- B2 ruthenium monoaluminide (110) surface, 12.5 Å film: revPBE mean density of states in a window of roughly ±0.2 eV centred on EF 0.891 states/eV per atom
- rhombohedral Bi (R-3m), (0001) surface, 7.8 Å film: PBEsol+SOC (remark: doubtful) mean density of states in a window of roughly ±0.2 eV centred on EF 0.169 states/eV per atom
- Ti2Mo5 (100) surface (#12), 9.8 Å film: PBE mean density of states in a window of roughly ±0.2 eV centred on EF 0.934 states/eV per atom
- Ni2GeSi (010) surface (#11), 6.8 Å film: optB86b-vdW mean density of states in a window of roughly ±0.2 eV centred on EF 0.448 states/eV per atom
- VN (P63/mmc): RPBE mean density of states in a window of roughly ±0.2 eV centred on EF 0.531 states/eV per atom, average band velocity magnitude at EF 2.600 10⁵ m/s
- TiCr2Si6 (#21): rVV10 mean density of states in a window of roughly ±0.2 eV centred on EF 0.579 states/eV per atom
- SnP (I4mm), (110) surface, 13.5 Å film: PBEsol (remark: doubtful) mean density of states in a window of roughly ±0.2 eV centred on EF 0.419 states/eV per atom
- CoPtNi (P3m1), (11-20) surface, 6.5 Å film: PBEsol mean density of states in a window of roughly ±0.2 eV centred on EF 1.196 states/eV per atom, electron spin polarization in an energy window around EF -62.19 %, largest on-site spin moment 2.035 Bohr magnetons
- TaSnSe4 (#10), two-dimensional crystal, 2 layers: vdW-DF-C09 mean density of states in a window of roughly ±0.2 eV centred on EF 0.416 states/eV per atom
- Co (Fm-3m), (111) surface, 10.0 Å film: PBE mean density of states in a window of roughly ±0.2 eV centred on EF 1.106 states/eV per atom, electron spin polarization in an energy window around EF -72.74 %, largest on-site spin moment 1.759 Bohr magnetons
- nickel monosilicide (NiSi) (#59), (010) surface plane, 11.4 Å film: PBE mean density of states in a window of roughly ±0.2 eV centred on EF 0.351 states/eV per atom
- B2 HfOs: r2SCAN mean density of states in a window of roughly ±0.2 eV centred on EF 0.126 states/eV per atom
- YCI (#12): LDA mean density of states in a window of roughly ±0.2 eV centred on EF 0.261 states/eV per atom
- TaSnSe2S2 (#6), two-dimensional crystal, 2 layers: optB88-vdW mean density of states in a window of roughly ±0.2 eV centred on EF 0.376 states/eV per atom
- Pb3CSe (P3m1): PBE mean density of states in a window of roughly ±0.2 eV centred on EF 0.387 states/eV per atom
- corundum-type titanium sesquioxide: AM05 (remark: doubtful) mean density of states in a window of roughly ±0.2 eV centred on EF 0.418 states/eV per atom